At the r2SCAN level, rhombohedral NaTlO2 (R-3m, no. 166) shows a density ρ of 8.02 g/cc, an energy relative to the most stable decomposition products of -151 meV atom⁻¹ and a cohesive energy (E_coh) of 3.42 eV per atom.
At the r2SCAN level, tetragonal CsPrTa2O7 (P4/mmm, no. 123) shows a density ρ of 7.21 g/cc and an energy relative to the most stable decomposition products of 18 meV atom⁻¹.
According to r2SCAN, Zr3O (P6322) has a density ρ of 6.70 g/cc, an energy relative to the most stable decomposition products of 7 meV atom⁻¹, a cohesive energy (E_coh) of 6.49 eV per atom and an electronic DOS g(E_F) of 0.69 per eV per atom.
At the r2SCAN level, Zr5NiSn3 (P63/mcm) shows a density ρ of 7.63 g/cc, an energy relative to the most stable decomposition products of 27 meV atom⁻¹, a cohesive energy (E_coh) of 5.36 eV per atom and an electronic DOS g(E_F) of 0.89 per eV per atom.
At the r2SCAN+D4 level, 1T-platinum diselenide (P-3m1, no. 164) shows a density ρ of 9.06 g/cc, an energy relative to the most stable decomposition products of -108 meV atom⁻¹ and an electronic DOS g(E_F) of 0.03 per eV per atom. In the lab, it shows a density of 9.53 g/cm³.
At the r2SCAN+rVV10 level, cubic RhSbS (P2_13, no. 198) shows a density ρ of 7.71 g/cc, an energy relative to the most stable decomposition products of -135 meV atom⁻¹ and a cohesive energy (E_coh) of 4.59 eV per atom. As measured, it has a density of 7.79 g/cm³ (pyrite type, 298 K, ordered, X-ray density).
According to r2SCAN, orthorhombic Pt3GaB (Cmcm, no. 63) has a density ρ of 15.93 g/cc, an energy relative to the most stable decomposition products of 74 meV atom⁻¹, a cohesive energy (E_coh) of 5.59 eV per atom and an electronic DOS g(E_F) of 0.14 per eV per atom.
At the r2SCAN level, monoclinic Sc6As5Te (C2/m, no. 12) shows a density ρ of 5.02 g/cc, an energy relative to the most stable decomposition products of 14 meV atom⁻¹, a cohesive energy (E_coh) of 4.97 eV per atom and an electronic DOS g(E_F) of 0.20 per eV per atom.
At the r2SCAN level, orthorhombic CaAg2 (Imma, no. 74) shows a density ρ of 6.15 g/cc, an energy relative to the most stable decomposition products of -27 meV atom⁻¹, a cohesive energy (E_coh) of 2.89 eV per atom and an electronic DOS g(E_F) of 0.35 per eV per atom.
According to r2SCAN+rVV10, rock-salt tin antimonide (Fm-3m, no. 225) has a density ρ of 7.02 g/cc, an energy relative to the most stable decomposition products of 6 meV atom⁻¹, a cohesive energy (E_coh) of 3.14 eV per atom and an electronic DOS g(E_F) of 0.37 per eV per atom. Measurements on it find a density of 6.94 g/cm³ (B1).
According to r2SCAN, monoclinic ZrO2 (P21/c) has a density ρ of 5.78 g/cc, an energy relative to the most stable decomposition products of -364 meV atom⁻¹ and a cohesive energy (E_coh) of 7.53 eV per atom. Experimentally, ZrO2 (P21/c) has a density of 5.68 g/cm³ (α, monoclinic, 293 K) and a cohesive energy of 7.562 eV per atom (monoclinic, 0 K).
At the r2SCAN level, monoclinic Cu2HgSiSeS3 (Cm, no. 8) shows a density ρ of 5.52 g/cc, an energy relative to the most stable decomposition products of 30 meV atom⁻¹ and a cohesive energy (E_coh) of 3.49 eV per atom.
At the LDA level, MAX-phase Hf2AlC shows a density ρ of 10.34 g/cc, an energy relative to the most stable decomposition products of 10 meV atom⁻¹ and an electronic DOS g(E_F) of 0.27 per eV per atom. In the lab, Hf2AlC (P63/mmc) shows a density of 9.94 g/cm³ (theoretical density from lattice parameters).
At the r2SCAN+rVV10 level, hexagonal Ba2Cu6P3 (P-62m, no. 189) shows a density ρ of 5.77 g/cc, an energy relative to the most stable decomposition products of 42 meV atom⁻¹, a cohesive energy (E_coh) of 4.14 eV per atom and an electronic DOS g(E_F) of 0.14 per eV per atom.
At the r2SCAN+rVV10 level, tetragonal Sr2CaMoO6 (I4/m, no. 87) shows a density ρ of 4.97 g/cc, an energy relative to the most stable decomposition products of 16 meV atom⁻¹ and a cohesive energy (E_coh) of 5.89 eV per atom.
According to r2SCAN+rVV10, Ba3Ga4O9 (P-1) has a density ρ of 5.25 g/cc, an energy relative to the most stable decomposition products of -10 meV atom⁻¹ and a cohesive energy (E_coh) of 5.35 eV per atom.
At the r2SCAN+rVV10 level, tetragonal Ga4SnSb2Te (I-42m, no. 121) shows a density ρ of 5.50 g/cc, an energy relative to the most stable decomposition products of 20 meV atom⁻¹ and a cohesive energy (E_coh) of 3.13 eV per atom.
According to r2SCAN, cubic LaAu4Sn12 (Im-3, no. 204) has a density ρ of 8.81 g/cc, an energy relative to the most stable decomposition products of 22 meV atom⁻¹, a cohesive energy (E_coh) of 3.55 eV per atom and an electronic DOS g(E_F) of 0.31 per eV per atom.
At the r2SCAN+rVV10 level, orthorhombic Sc4Bi3Te (Pmm2, no. 25) shows a density ρ of 7.23 g/cc, an energy relative to the most stable decomposition products of -6 meV atom⁻¹, a cohesive energy (E_coh) of 4.38 eV per atom and an electronic DOS g(E_F) of 0.41 per eV per atom.
At the r2SCAN level, rhombohedral Zr3N (R-3c, no. 167) shows a density ρ of 6.55 g/cc, an energy relative to the most stable decomposition products of 13 meV atom⁻¹, a cohesive energy (E_coh) of 6.48 eV per atom and an electronic DOS g(E_F) of 0.78 per eV per atom.
According to r2SCAN+rVV10, tetragonal ScTi2Co3 (P4/mmm, no. 123) has a density ρ of 6.31 g/cc, an energy relative to the most stable decomposition products of -5 meV atom⁻¹, a cohesive energy (E_coh) of 5.23 eV per atom and an electronic DOS g(E_F) of 0.38 per eV per atom.
According to r2SCAN, Nb4NiGe (I422) has a density ρ of 8.54 g/cc, an energy relative to the most stable decomposition products of -3 meV atom⁻¹, a cohesive energy (E_coh) of 6.05 eV per atom and an electronic DOS g(E_F) of 0.81 per eV per atom.
At the r2SCAN level, cadmium telluride (CdTe) shows a density ρ of 5.65 g/cc, an energy relative to the most stable decomposition products of -333 meV atom⁻¹ and a cohesive energy (E_coh) of 2.24 eV per atom. When it is measured, the density is 5.854 g/cm³ (zincblende) and the cohesive energy is 2.08 eV per atom (β, 298 K).
At the r2SCAN level, tetragonal Ba2AuScO4 (P4/mmm, no. 123) shows a density ρ of 6.79 g/cc, an energy relative to the most stable decomposition products of -41 meV atom⁻¹ and a cohesive energy (E_coh) of 5.61 eV per atom.